Computed values

crystal  symmetry  system  functional  remark  density of states within about 0.4 eV of the Fermi level [states/eV per atom]
AlB2NSb2  No. 8  -  PBEsol  doubtful: the average over energy may be far from the value at the Fermi level itself, and can even change the other way  0.111
Ba2Zn2GeSn  No. 187  Ga atom occupying a Sn lattice site (Ga_Sn), 1 out of 4  HSE06  doubtful: the average over energy may be far from the value at the Fermi level itself, and can even change the other way  0.231